{"compound": "trigonal Al₃IrTe₆", "space_group": "#163", "method": "r2SCAN+rVV10", "bulk modulus [GPa]": 13}
{"compound": "tetragonal Pb₈Tc₂O₁₁", "space_group": "#126", "method": "r2SCAN", "formation energy [eV per atom]": -1.13}
{"compound": "triclinic CaMg₁₅Ge₁₆AsN₃₁", "space_group": "#1", "method": "HSE06", "calculated band gap with spin-orbit coupling [eV]": 3.38}
{"compound": "Ba3In2Sn2Br2", "space_group": "P63/mmc", "method": "r2SCAN+rVV10", "net magnetic moment [μB per atom]": 0.00}